Calculated properties

Within r2SCAN+rVV10, CsS2Yb [R-3m] (at 300 K) is found to have a cubic anharmonic force as a percentage of the harmonic force at classical thermal displacements of 22, a Γ_4ph as a percentage of Γ_total for heat-carrying phonons of 25 and a percentage contribution of tunneling to thermal conductivity of 1.
Within DFT (r2SCAN), AgAuS4 [P2/c] (at 600 K) is found to have a median group velocity of heat-carrying phonons along the direction of highest thermal conductivity of 1.5 km s⁻¹ and a median lifetime of the phonons responsible for heat conduction along the easiest heat-flow direction of 7.6 ps.
PdPrZn [P-62m] was studied in DFT (r2SCAN), where its average phonon frequency of the Pr atoms equals 97 cm⁻¹, its average phonon frequency of the Pd atoms equals 98 cm⁻¹ and its average phonon frequency of the Zn atoms equals 112 cm⁻¹.
Within DFT (r2SCAN), AgF4In [Cmmm] is found to have a position of the strongest infrared absorption band of 504 cm⁻¹, an IIR of the strongest band of 343 km/mol, an IR intensity summed over all modes of 1150 km/mol and a highest longitudinal-optic (LO) polar mode frequency of 572 cm⁻¹.
Within DFT (r2SCAN), YScW2N6 [C2/c] (at 600 K) is found to have a phonon frequency below which 50% of the heat is carried for a grain size of 100 nm of 65 cm⁻¹ and a phonon frequency below which 90% of the heat is carried for a grain size of 100 nm of 239 cm⁻¹.
Within DFT (r2SCAN), RbAlF4 [Pmmn] (at 300 K) is found to have a median group velocity of heat-carrying phonons along the direction of highest thermal conductivity of 2.4 km s⁻¹ and a median lifetime of the phonons responsible for heat conduction along the easiest heat-flow direction of 0.88 ps.
LaPd9Zr2 [P4/mmm] was studied in DFT (r2SCAN), where its bulk resistivity at room temperature equals 6.8 uOhm cm.
BrEuHO [C2/m] was studied in DFT (r2SCAN) (remark: without LO-TO splitting), where its highest optical phonon frequency at Γ equals 3765 cm⁻¹.
CdPSb [C2] (at 600 K) was studied in r2SCAN+rVV10, where its phononic part of the thermal conductivity for heat flow along the crystallographic a axis equals 1.6 W/(m K), its LTC along the b-axis equals 1.0 W/(m K) and its lattice thermal conductivity along the c axis equals 1.2 W/(m K).
CrV2MoO6 [R3] was studied in r2SCAN+U and HSE06, where its elastic stiffness C15 equals 8.0 GPa.
Within DFT (r2SCAN), BaTa2O6 (barium metatantalate) [P-31m] (remark: without LO-TO splitting) is found to have a highest optical phonon frequency at Γ of 774 cm⁻¹.
Within r2SCAN+U, AlCa2CrO5 [Ima2] is found to have a root-mean-square displacement of calcium atoms along a at 298 K of 0.071 Å, an rms vibrational amplitude of Ca in the b direction at 298 K of 0.074 Å, an rms vibrational amplitude of calcium in the c direction at 298 K of 0.089 Å, a root-mean-square displacement of aluminum atoms along a at 298 K of 0.058 Å, an rms vibrational amplitude of Al in the b direction at 298 K of 0.063 Å and an rms vibrational amplitude of aluminum in the c direction at 298 K of 0.065 Å.